First-principles data

At the rev-vdW-DF2 level, a 2D sheet of GST124 (GeSb₂Te₄) (parallel-stacked bilayer with Te directly above non-interfacial Te) shows an a-axis length of 4.256 Å, a ⟨dNN⟩ of 2.986 Å, a thickness between the outermost atoms of 24.97 Å and a vertical separation of the two layer centers of 13.90 Å.
At the PBE+D3(BJ) level, a 2D sheet of GeScSbSe₄ (2L, parallel orientation, Se eclipsing Se) shows an a-axis length of 3.864 Å, a ⟨dNN⟩ of 2.673 Å, a thickness between the outermost atoms of 23.33 Å and a vertical separation of the two layer centers of 13.42 Å.
At the PBE+D3(BJ) level, a sheet of HfS2 shows an a-axis length of 3.610 Å, a ⟨dNN⟩ of 2.541 Å and a thickness between the outermost atoms of 2.907 Å.
At the PBE+D3(BJ) level, 2H-WSSe shows an a-axis length of 3.216 Å, a length of lattice vector c of 12.44 Å, a density ρ of 8.794 g cm⁻³, a ⟨dNN⟩ of 2.452 Å and a mean separation ⟨d⟩ between tungsten and its 6 closest neighbors of 2.472 Å.